Calculations on Nb3Ca13Si8O36 (space group P1, no. 1) with HSE06 yield a calculated least direct gap of 2.07 eV.